Simulation summary

crystal	space group	case	theory	relative total energy of the half-Heusler polymorph in the random-phase approximation [meV atom⁻¹]	abs(E_RPA − E_RPA(half-Heusler)) [meV atom⁻¹]
NaFeAs (sodium iron arsenide)	P4/nmm	-	the RPA on a second structure type (on r2SCAN's orbitals)	410	410
NaCaBi	P4/nmm	type: half-Heusler	the RPA on a second structure type (on r2SCAN's orbitals)	8	8